Relaxed structures from a DFT study of Mo(CO)2 adsorbed on Mo(110) precovered with 11.6 C per nm²

They can include metastable forms and reference structures, such as a clean host or a free molecule. Learned potentials proposed many of the starting structures, and made any amorphous part.

A slab (C15Mo65O2), relaxed in rev-vdW-DF2 with the first 32 atoms held:
82
Lattice="10.9074 0 0 -3.6358 10.2836 0 0 0 22.5" pbc="T T F"
Mo 0 0 6
Mo 2.727 0 6
Mo 5.454 0 6
Mo 8.181 0 6
Mo -0.909 2.571 6
Mo 1.818 2.571 6
Mo 4.545 2.571 6
Mo 7.272 2.571 6
Mo -1.818 5.142 6
Mo 0.909 5.142 6
Mo 3.636 5.142 6
Mo 6.363 5.142 6
Mo -2.727 7.713 6
Mo 0 7.713 6
Mo 2.727 7.713 6
Mo 5.454 7.713 6
Mo 0.909 1.285 8.226
Mo 3.636 1.285 8.226
Mo 6.363 1.285 8.226
Mo 9.089 1.285 8.226
Mo 0 3.856 8.226
Mo 2.727 3.856 8.226
Mo 5.454 3.856 8.226
Mo 8.181 3.856 8.226
Mo -0.909 6.427 8.226
Mo 1.818 6.427 8.226
Mo 4.545 6.427 8.226
Mo 7.272 6.427 8.226
Mo -1.818 8.998 8.226
Mo 0.909 8.998 8.226
Mo 3.636 8.998 8.226
Mo 6.363 8.998 8.226
Mo 5.35 0.091 10.262
Mo -0.008 0.02 10.407
Mo 9.955 2.527 10.403
Mo 6.404 5.142 10.411
Mo 0.014 7.697 10.365
Mo -0.953 10.234 10.39
Mo 4.556 10.24 10.426
Mo 1.756 2.519 10.489
Mo 4.481 2.56 10.548
Mo 7.235 2.555 10.543
Mo -1.796 5.08 10.521
Mo 0.982 5.165 10.54
Mo -2.643 7.702 10.485
Mo 3.711 5.198 10.588
Mo 2.799 7.747 10.596
Mo 5.543 7.681 10.63
C 2.937 9.709 11.738
Mo 0.973 9.023 12.431
C 1.29 2.096 12.551
C 7.309 2.635 12.62
C 9.017 4.896 12.645
C -2.19 7.969 12.638
Mo 8.87 1.238 12.684
Mo -0.227 3.569 12.701
Mo 2.683 3.779 12.654
Mo 5.6 3.987 12.724
Mo 7.41 6.287 12.727
Mo -0.539 6.558 12.671
Mo 7.111 9.225 12.729
Mo 2.968 0.915 12.793
C 1.068 5.147 12.753
C 3.999 5.395 12.776
C 5.77 7.642 12.824
C 4.316 2.401 12.871
Mo 5.941 1.064 13.107
Mo 2.345 6.659 13.13
Mo 4.161 8.907 13.073
Mo 8.158 3.747 13.999
Mo 0.452 1.127 14.065
C 0.55 7.705 14.111
Mo 5.024 6.356 14.19
Mo -1.241 8.829 14.227
C 9.759 2.41 14.255
C 6.573 5.047 14.328
C 2.24 0.383 14.698
C 3.518 7.801 14.931
Mo 1.91 8.971 14.889
C 6.007 0.856 15.033
O 4.16 7.12 15.87
O 5.881 0.453 16.186

A slab (C15Mo65O2), relaxed in rev-vdW-DF2 with the first 32 atoms held:
82
Lattice="10.9074 0 0 -3.6358 10.2836 0 0 0 22.5" pbc="T T F"
Mo 0 0 6
Mo 2.727 0 6
Mo 5.454 0 6
Mo 8.181 0 6
Mo -0.909 2.571 6
Mo 1.818 2.571 6
Mo 4.545 2.571 6
Mo 7.272 2.571 6
Mo -1.818 5.142 6
Mo 0.909 5.142 6
Mo 3.636 5.142 6
Mo 6.363 5.142 6
Mo -2.727 7.713 6
Mo 0 7.713 6
Mo 2.727 7.713 6
Mo 5.454 7.713 6
Mo 0.909 1.285 8.226
Mo 3.636 1.285 8.226
Mo 6.363 1.285 8.226
Mo 9.089 1.285 8.226
Mo 0 3.856 8.226
Mo 2.727 3.856 8.226
Mo 5.454 3.856 8.226
Mo 8.181 3.856 8.226
Mo -0.909 6.427 8.226
Mo 1.818 6.427 8.226
Mo 4.545 6.427 8.226
Mo 7.272 6.427 8.226
Mo -1.818 8.998 8.226
Mo 0.909 8.998 8.226
Mo 3.636 8.998 8.226
Mo 6.363 8.998 8.226
Mo 5.351 0.09 10.262
Mo -0.007 0.019 10.407
Mo 9.954 2.527 10.403
Mo 6.404 5.141 10.411
Mo 0.014 7.697 10.364
Mo -0.952 10.233 10.389
Mo 4.557 10.239 10.425
Mo 1.756 2.518 10.489
Mo 4.481 2.56 10.548
Mo 7.235 2.554 10.543
Mo -1.796 5.08 10.521
Mo 0.982 5.165 10.54
Mo -2.642 7.701 10.485
Mo 3.71 5.198 10.588
Mo 2.799 7.747 10.596
Mo 5.543 7.681 10.63
C 2.939 9.711 11.739
Mo 0.974 9.022 12.432
C 1.29 2.096 12.55
C 7.307 2.634 12.62
C 9.017 4.895 12.645
C -2.191 7.967 12.639
Mo 8.868 1.237 12.684
Mo -0.228 3.568 12.7
Mo 2.682 3.778 12.653
Mo 5.599 3.986 12.723
Mo 7.409 6.286 12.727
Mo -0.539 6.558 12.671
Mo 7.11 9.223 12.729
Mo 2.967 0.914 12.792
C 1.067 5.147 12.751
C 3.998 5.394 12.777
C 5.769 7.64 12.825
C 4.315 2.4 12.871
Mo 5.939 1.062 13.109
Mo 2.343 6.66 13.134
Mo 4.16 8.905 13.074
Mo 8.158 3.746 13.999
Mo 0.451 1.127 14.064
C 0.548 7.704 14.113
Mo 5.023 6.354 14.191
Mo -1.243 8.829 14.226
C 9.759 2.409 14.254
C 6.573 5.046 14.327
C 2.238 0.383 14.698
C 3.516 7.801 14.933
Mo 1.909 8.971 14.89
C 6.01 0.855 15.036
O 4.162 7.122 15.87
O 5.886 0.45 16.188

A slab (C15Mo65O2), relaxed in rev-vdW-DF2 with the first 32 atoms held:
82
Lattice="10.9074 0 0 -3.6358 10.2836 0 0 0 22.5" pbc="T T F"
Mo 0 0 6
Mo 2.727 0 6
Mo 5.454 0 6
Mo 8.181 0 6
Mo -0.909 2.571 6
Mo 1.818 2.571 6
Mo 4.545 2.571 6
Mo 7.272 2.571 6
Mo -1.818 5.142 6
Mo 0.909 5.142 6
Mo 3.636 5.142 6
Mo 6.363 5.142 6
Mo -2.727 7.713 6
Mo 0 7.713 6
Mo 2.727 7.713 6
Mo 5.454 7.713 6
Mo 0.909 1.285 8.226
Mo 3.636 1.285 8.226
Mo 6.363 1.285 8.226
Mo 9.089 1.285 8.226
Mo 0 3.856 8.226
Mo 2.727 3.856 8.226
Mo 5.454 3.856 8.226
Mo 8.181 3.856 8.226
Mo -0.909 6.427 8.226
Mo 1.818 6.427 8.226
Mo 4.545 6.427 8.226
Mo 7.272 6.427 8.226
Mo -1.818 8.998 8.226
Mo 0.909 8.998 8.226
Mo 3.636 8.998 8.226
Mo 6.363 8.998 8.226
Mo 5.381 0.076 10.277
Mo -0.007 0.026 10.404
Mo 9.957 2.542 10.397
Mo 6.389 5.137 10.394
Mo 0.026 7.686 10.357
Mo -0.942 10.239 10.383
Mo 4.535 10.265 10.444
Mo 1.72 2.524 10.53
Mo 4.471 2.547 10.55
Mo 7.206 2.565 10.532
Mo -1.793 5.083 10.512
Mo -2.631 7.699 10.468
Mo 0.988 5.164 10.558
Mo 3.709 5.188 10.583
Mo 2.808 7.739 10.583
Mo 5.546 7.706 10.607
C 2.977 9.645 11.794
Mo 0.978 9.004 12.411
C 7.267 2.669 12.63
C 9.02 4.919 12.607
Mo 8.902 1.394 12.663
Mo 2.671 3.726 12.688
Mo 5.553 3.978 12.716
Mo 7.401 6.281 12.681
Mo -0.542 6.568 12.724
C 5.731 7.58 12.728
Mo 7.147 9.156 12.698
Mo 2.857 0.848 12.754
C 1.252 2.073 12.756
Mo -0.215 3.585 12.753
C 1.07 5.153 12.753
C 3.962 5.377 12.772
C -2.168 7.911 12.759
C 4.267 2.351 12.891
Mo 5.904 1.07 13.053
Mo 2.34 6.676 13.087
Mo 4.326 9.017 13.199
Mo 8.141 3.819 13.984
C 5.843 10.157 13.989
C 0.575 7.722 14.112
Mo -1.15 8.976 14.076
Mo 0.151 1.158 14.23
Mo 5.008 6.348 14.168
C 6.531 5.066 14.303
C 9.74 2.65 14.408
C 3.546 7.851 14.912
Mo 1.932 9.016 14.866
C 5.985 0.88 14.984
O 4.146 7.112 15.836
O 5.855 0.506 16.151

A slab (C13Mo64), relaxed in rev-vdW-DF2 with the first 32 atoms held:
77
Lattice="10.9074 0 0 -3.6358 10.2836 0 0 0 22.5" pbc="T T F"
Mo 0 0 6
Mo 2.727 0 6
Mo 5.454 0 6
Mo 8.181 0 6
Mo -0.909 2.571 6
Mo 1.818 2.571 6
Mo 4.545 2.571 6
Mo 7.272 2.571 6
Mo -1.818 5.142 6
Mo 0.909 5.142 6
Mo 3.636 5.142 6
Mo 6.363 5.142 6
Mo -2.727 7.713 6
Mo 0 7.713 6
Mo 2.727 7.713 6
Mo 5.454 7.713 6
Mo 0.909 1.285 8.226
Mo 3.636 1.285 8.226
Mo 6.363 1.285 8.226
Mo 9.089 1.285 8.226
Mo 0 3.856 8.226
Mo 2.727 3.856 8.226
Mo 5.454 3.856 8.226
Mo 8.181 3.856 8.226
Mo -0.909 6.427 8.226
Mo 1.818 6.427 8.226
Mo 4.545 6.427 8.226
Mo 7.272 6.427 8.226
Mo -1.818 8.998 8.226
Mo 0.909 8.998 8.226
Mo 3.636 8.998 8.226
Mo 6.363 8.998 8.226
Mo 5.345 0.08 10.265
Mo 10.881 0.012 10.414
Mo 9.951 2.527 10.396
Mo 6.398 5.151 10.419
Mo 0.027 7.722 10.384
Mo -0.956 10.251 10.414
Mo 1.758 2.515 10.502
Mo 4.468 2.598 10.518
Mo 7.241 2.566 10.521
Mo -1.797 5.098 10.507
Mo 0.996 5.168 10.535
Mo -2.617 7.708 10.484
Mo 2.78 7.74 10.527
Mo 4.524 10.239 10.479
Mo 3.739 5.185 10.577
Mo 5.57 7.696 10.638
C 2.823 9.479 11.762
Mo 0.898 9.016 12.518
Mo 5.97 1.145 12.587
C 1.325 2.117 12.595
Mo 2.707 3.788 12.645
C 8.989 4.866 12.617
Mo -0.577 6.493 12.646
Mo 8.882 1.267 12.731
C 7.334 2.692 12.652
Mo -0.229 3.559 12.694
Mo 5.615 4.028 12.728
C 1.057 5.115 12.738
Mo 7.417 6.312 12.728
Mo 7.181 9.264 12.732
C 3.99 5.437 12.822
C -2.166 7.94 12.801
Mo 2.996 0.912 12.863
C 4.357 2.41 12.878
Mo 2.276 6.656 12.931
C 5.828 7.674 12.865
Mo 4.301 9.007 12.946
Mo 8.181 3.787 14.033
C 0.678 7.619 14.047
Mo 0.435 1.169 14.089
Mo 5.038 6.381 14.176
C 9.754 2.455 14.319
Mo -1.027 8.716 14.284
C 6.577 5.123 14.356
C 2.197 0.302 14.645
